Formula; Case; Theory; Remark; Integrated s spin density within the atom's PAW sphere [electrons]; p component of the local spin magnetization in the PAW sphere [electrons]; l = 2 spin population in the atom's PAW augmentation sphere [electrons]
InGaZnO4 (amorphous, low density, 5.53 g/cm³); "Ga atom (neighbours O at 1.84, 1.87, 1.88 and 1.90 Å; nearest metal Zn at 3.21 Å; 4.65 Å from the defect) at an O vacancy (charge +1; the missing O was bonded to 1 In, 1 Ga and 1 Zn; nearest metals Ga at 1.9 Å, In at 2.1 Å, Zn at 2.7 Å, Zn at 2.8 Å and Zn at 3.4 Å)"; r2SCAN; "a learned potential made the glass; it may ionize in a larger cell; this form is never the stable one in HSE06"; 0.004; 0.003; 0.001